formula & system & method & remark & result \\
\hline
TiN(111), with a full layer of NH in the places of the next N & reaction N-H* + Hf(NMe2)4 → N-Hf(NMe2)3* + HNMe2 (first ligand exchange), 0.93 nm² cell & r2SCAN+rVV10 & crowded by its periodic images & R(H-N) in the transition-state geometry, new bond 1.27 angstrom; R(Hf-N) in the transition-state geometry, new bond 2.40 angstrom; d(N–H) at the TS (bond cleaved) 1.27 angstrom; d(Hf–N) at the TS (bond cleaved) 2.21 angstrom; ν$_{i}$(TS), lower bound 728 cm⁻¹ \\
GaN(10$\bar{1}$0) with full NH$_{2}$ coverage of the surface Ga sites and full H coverage of the surface N sites (one per site) & reaction NH2* + H2S → SH* + NH3 (surface group's replacement), cell cross-section 0.99 nm² parallel to the surface & r2SCAN+rVV10 & the saddle covers only a later part of the step & R(H-N) in the transition-state geometry, new bond 1.01 angstrom; R(Ga-S) in the transition-state geometry, new bond 2.52 angstrom; d(S–H) at the TS (bond cleaved) 2.52 angstrom; d(Ga–N) at the TS (bond cleaved) 2.47 angstrom; ν$_{i}$(TS), lower bound 134 cm⁻¹ \\
bare Co(0001) surface & reaction C6H6N* + H2O → aniline + OH* at a full inhibitor layer of aniline (bound by aniline → C6H6N* + ½ H2; 2.0 per nm²), cell footprint 1.47 nm² & r2SCAN+rVV10 & an unconfirmed saddle; the reference surface isn't in its lowest form; the saddle covers only part of the step; the top comes before the co-reactant splits & H–N separation at the saddle point for the bond that forms 1.77 angstrom; d$_{TS}$(O–H) of the bond cleaved in the reaction 1.00 angstrom; shorter of the two scissile nitrogen–cobalt bond distances at the transition state 2.04 angstrom; longer of the two scissile N–Co bond lengths in the TS geometry 3.30 angstrom; smallest of the 6 scissile carbon–cobalt bond distances at the transition state 2.08 angstrom; longest carbon–cobalt distance in the transition state among the 6 such bonds broken in the reaction 2.61 angstrom \\
hydroxylated rutile SnO$_{2}$(110) (4.7 terminal OH nm⁻², 4.7 bridging OH nm⁻²) & reaction O-H* + O-Sn(NMe2)3* → (O)2Sn(NMe2)2* + HNMe2 (later ligand exchange; following O-H* + Sn(NMe2)4 → O-Sn(NMe2)3* + HNMe2; the grafted Sn is bonded to one O and one OH of the surface), cell cross-section 1.29 nm² parallel to the surface & r2SCAN+rVV10 & sensitive to the slab's thickness & R(H-N) in the transition-state geometry, new bond 1.65 angstrom; d(O–H) at the TS (bond cleaved) 1.02 angstrom; d(Sn–N) at the TS (bond cleaved) 2.12 angstrom; ν$_{i}$(TS), lower bound 559 cm⁻¹ \\
amorphous Ta$_{2}$O$_{5}$ surface with an OH density of 4.7 nm⁻² & reaction C6H6N* + H2O → aniline + OH* at a full inhibitor layer of aniline (bound by aniline + OH* → C6H6N* + H2O; 3.9 per nm²), cell footprint 1.27 nm² & r2SCAN+rVV10 & one patch of a glass that a learned potential made; the slab has a lower form & H–N separation at the saddle point for the bond that forms 1.39 angstrom; O–Ta separation at the saddle point for the bond that forms 2.10 angstrom; d$_{TS}$(O–H) of the bond cleaved in the reaction 1.14 angstrom; d$_{TS}$(N–Ta) of the bond cleaved in the reaction 2.21 angstrom; d$_{TS}$(C–Ta) of the bond cleaved in the reaction 3.33 angstrom; lower bound for the imaginary normal-mode frequency of the first-order saddle point 1081 cm⁻¹ \\
amorphous Al2O3 with 7.2 OH per nm², carrying the product of O-H* + Mo(NtBu)2(NMe2)2 → O-Mo(NtBu)2(NMe2)* + HNMe2 & reaction Mo(NtBu)2(NMe2)* + H2 → MoH(NtBu)(NHtBu)(NMe2)*, 2.22 nm² cell & r2SCAN+rVV10 & one patch of a glass that a learned potential made; the precursor's own reaction is doubtful; the slab has a lower form & H–N separation at the saddle point for the bond that forms 1.29 angstrom; Mo–H separation at the saddle point for the bond that forms 1.86 angstrom; H-H distance at the transition state, for a bond that the reaction breaks 1.15 angstrom; lower bound for the imaginary normal-mode frequency of the first-order saddle point 1313 cm⁻¹ \\
amorphous SiO$_{2}$ surface with an OH density of 4.1 nm⁻² & reaction O-H* + SiMe3(NC4H8) → O-SiMe3* + pyrrolidine (first ligand exchange), cell cross-section 1.45 nm² parallel to the surface & r2SCAN+rVV10 & one patch of a glass that a learned potential made; the saddle covers only part of the step & R(H-N) in the transition-state geometry, new bond 1.02 angstrom; R(Si-O) in the transition-state geometry, new bond 1.88 angstrom; d(O–H) at the TS (bond cleaved) 2.13 angstrom; d(Si–N) at the TS (bond cleaved) 2.05 angstrom; ν$_{i}$(TS), lower bound 50 cm⁻¹ \\
hydroxylated m-HfO$_{2}$($\bar{1}$11) (2.3 terminal OH nm⁻², 2.3 bridging OH nm⁻²) & reaction O-H* + (O)2Hf(C5H5)(NMe2)* → (O)3Hf(C5H5)* + HNMe2 (later ligand exchange; following O-H* + HfCp(NMe2)3 → O-Hf(C5H5)(NMe2)2* + HNMe2 and then O-H* + O-Hf(C5H5)(NMe2)2* → (O)2Hf(C5H5)(NMe2)* + HNMe2; the grafted Hf is bonded to three O of the surface), cell cross-section 1.31 nm² parallel to the surface & r2SCAN+rVV10 & - & R(H-N) in the transition-state geometry, new bond 1.44 angstrom; d(O–H) at the TS (bond cleaved) 1.16 angstrom; transition-state interatomic distance of the Hf–N bond broken in the reaction, smaller of two values 2.42 angstrom; R(Hf-N) in the transition-state geometry, longer of the two bonds broken 3.23 angstrom; ν$_{i}$(TS), lower bound 808 cm⁻¹ \\
beta-Si$_{3}$N$_{4}$ (0001) surface, 6.0 NH$_{2}$/nm² + 6.0 NH/nm² & reaction N-H* + Ta(NMe2)5 → N-Ta(NMe2)4* + HNMe2 (first ligand exchange), cell cross-section 1.50 nm² parallel to the surface & r2SCAN+rVV10 & - & R(H-N) in the transition-state geometry, new bond 1.25 angstrom; R(Ta-N) in the transition-state geometry, new bond 2.57 angstrom; d(N–H) at the TS (bond cleaved) 1.36 angstrom; d(Ta–N) at the TS (bond cleaved) 2.30 angstrom; ν$_{i}$(TS), lower bound 1165 cm⁻¹ \\
AlN(0001) slab in which three of every four top aluminum atoms carry NH$_{2}$ and the fourth carries NH$_{3}$ & reaction NH2* + EtOH → OEt* + NH3 (EtOH = ethanol), cell footprint 1.00 nm² & r2SCAN+rVV10 & an unconfirmed saddle; the polar slab has an unscreened field & H–N separation at the saddle point for the bond that forms 1.01 angstrom; Al–O separation at the saddle point for the bond that forms 2.10 angstrom; d$_{TS}$(O–H) of the bond cleaved in the reaction 2.09 angstrom; d$_{TS}$(Al–N) of the bond cleaved in the reaction 2.06 angstrom; lower bound for the imaginary normal-mode frequency of the first-order saddle point 44 cm⁻¹ \\
amorphous InGaZnO$_{4}$ surface with an OH density of 6.9 nm⁻² & reaction O-H* + O-Zr(NEtMe)3* → (O)2Zr(NEtMe)2* + HNEtMe (later ligand exchange; following O-H* + Zr(NEtMe)4 → O-Zr(NEtMe)3* + HNEtMe; the grafted Zr is bonded to one O and one OH of the surface), cell cross-section 1.16 nm² parallel to the surface & r2SCAN+rVV10 & one patch of a glass that a learned potential made; the saddle covers only a later part of the step; the saddle may be that of another motion & R(H-N) in the transition-state geometry, new bond 1.04 angstrom; R(Zr-O) in the transition-state geometry, new bond 3.15 angstrom; d(O–H) at the TS (bond cleaved) 1.77 angstrom; d(Zr–N) at the TS (bond cleaved) 2.37 angstrom; ν$_{i}$(TS), lower bound 39 cm⁻¹ \\
hydroxylated (0001) face of hexagonal wurtzite ZnO with OH in bridging positions at 5.6 groups per nm² & reaction O-H* + SiMe3(NMe2) → O-SiMe3* + HNMe2 (SiMe3(NMe2) = (dimethylamino)trimethylsilane), cell footprint 1.08 nm² & r2SCAN+rVV10 & the polar slab has an unscreened field & H–N separation at the saddle point for the bond that forms 1.42 angstrom; Si–O separation at the saddle point for the bond that forms 1.74 angstrom; d$_{TS}$(O–H) of the bond cleaved in the reaction 1.13 angstrom; lower bound for the imaginary normal-mode frequency of the first-order saddle point 376 cm⁻¹ \\
bare W(110) surface & reaction aniline → NHPh* + H* (dissociative adsorption), cell cross-section 1.13 nm² parallel to the surface & r2SCAN+rVV10 & - & d(H–N) at the TS (bond cleaved) 1.38 angstrom; ν$_{i}$(TS), lower bound 1382 cm⁻¹ \\
Si(100)(2×1) saturated with one NH$_{2}$/H pair per dimer (all NH$_{2}$ on one side of the row) & reaction N-H* + SiMe3(NMe2) → N-SiMe3* + HNMe2 (SiMe3(NMe2) = (dimethylamino)trimethylsilane), cell footprint 1.18 nm² & r2SCAN+rVV10 & - & H–N separation at the saddle point for the bond that forms 1.08 angstrom; Si–N separation at the saddle point for the bond that forms 2.42 angstrom; d$_{TS}$(N–H) of the bond cleaved in the reaction 1.65 angstrom; d$_{TS}$(Si–N) of the bond cleaved in the reaction 1.89 angstrom; lower bound for the imaginary normal-mode frequency of the first-order saddle point 160 cm⁻¹; zero-point energy of the transition state less that of the separated reactants 0.05 eV \\